We ran DFT-PBEsol on a sheet of WNbS₂Se₂ (remark: doubtful) and found that its electron work function is 5.8 eV.
When a sheet of PtWTe₄ is calculated with revPBE, the electron work function is 4.1 eV.
When a sheet of GeSc2S2Te2 is calculated with DFT (LDA) (remark: doubtful), the electron work function is 5.6 eV.
When a sheet of W₂NbS₃Se₃ is calculated with DFT-r2SCAN (remark: doubtful), the electron work function is 5.9 eV.
When a sheet of GeSb₂Se₄ (under an in-plane biaxial strain of +1.6%) is calculated with DFT (LDA) (remark: doubtful), the electron work function is 5.2 eV.
When a sheet of NbSSe (under an in-plane biaxial strain of -1.5%) is calculated with DFT (LDA) (remark: doubtful), the electron work function is 5.8 eV.
We ran optB86b-vdW on a sheet of Sn2SSe2Te (on the lattice of Zr2SSe2Te) (remark: doubtful) and found that its electron work function is 5.4 eV.
When a sheet of HfSTe is calculated with DFT (LDA), the electron work function is 4.9 eV.
We ran MS2 on a sheet of ZrTiSe4 (remark: doubtful) and found that its electron work function is 5.4 eV.
When a sheet of SnHfS₂Se₂ (uniaxially strained by +1.5% along a shortest lattice vector) is calculated with DFT-PBE (remark: doubtful), the electron work function is 6.0 eV.
We ran DFT-PBE on a sheet of TiTaS2Te2 and found that its electron work function is 4.6 eV.
When a sheet of MoTaSeTe₃ (uniaxially strained in-plane by +0.5%, normal to a shortest lattice vector) is calculated with DFT-PBEsol (remark: doubtful), the electron work function is 4.9 eV.
When a sheet of SnZrSe₃Te (cell parameters taken from ZrTiSe₃Te) is calculated with DFT-HSE06 (remark: doubtful: this k-mesh is coarse for a metal), the electron work function is 4.9 eV.
When a sheet of SnZrSe₄ (under an in-plane biaxial strain of -1.5%) is calculated with revPBE, the electron work function is 5.7 eV.
We ran WC on a sheet of TiBr3 and found that its electron work function is 5.0 eV.
We ran DFT-PBEsol on a sheet of Nb₂CS₂ (uniaxial strain of +3% parallel to the shortest primitive vector, no Poisson relaxation) and found that its electron work function is 5.6 eV.
When a sheet of nickelous oxide (NiO) (under an in-plane biaxial strain of +0.75%) is calculated with DFT-PBEsol, the electron work function is 5.0 eV.
We ran DFT-PBE on a sheet of Ti₃SSe₅ and found that its electron work function is 5.5 eV.
We ran DFT-PBEsol on a sheet of FeMnTe₂ (uniaxially strained in-plane by -1%, normal to a shortest lattice vector) and found that its electron work function is 4.4 eV.
We ran DFT-PBE on a sheet of TaMoS4 (+3% biaxial strain in its plane) and found that its electron work function is 6.1 eV.
We ran DFT (LDA) on a sheet of CoFeO₄ (under an in-plane biaxial strain of +1%) and found that its electron work function is 7.6 eV.
When a sheet of ZrSnSe₂Te₂ is calculated with DFT (LDA), the electron work function is 5.8 eV.
We ran DFT-PBEsol on a sheet of WVS₂Se₂ (remark: doubtful) and found that its electron work function is 5.4 eV.
We ran DFT-PBEsol on a sheet of HfSnSe4 and found that its electron work function is 5.8 eV.